First-principles data

[DFT-r2SCAN] Al1 C1 Co2 (space group P4/mmm, tetragonal): enthalpy of formation = 0.1 eV atom⁻¹
[r2SCAN+rVV10] Cd4 S1 Se1 Te2 (space group R3m, rhombohedral): enthalpy of formation = -0.6 eV atom⁻¹
[r2SCAN+rVV10] Cd3 Se2 Te1 (space group I-4m2, tetragonal): enthalpy of formation = -0.6 eV atom⁻¹
[r2SCAN+rVV10] Cs1 Cu2 Nb1 S4 (space group P222_1, orthorhombic): enthalpy of formation = -1.0 eV atom⁻¹
[r2SCAN+rVV10] As2 O1 Sr4 (space group I4/mmm, tetragonal): enthalpy of formation = -1.9 eV atom⁻¹
[DFT-r2SCAN] O6 Si1 Th2 (space group C2/c, monoclinic): enthalpy of formation = -3.7 eV atom⁻¹
[DFT-r2SCAN] O6 Sn2 Zr1 (space group Pbcn, orthorhombic): enthalpy of formation = -2.5 eV atom⁻¹
[DFT-r2SCAN] Dy12 O41 Si10 Ti2 (space group C2/m, monoclinic): enthalpy of formation = -3.5 eV atom⁻¹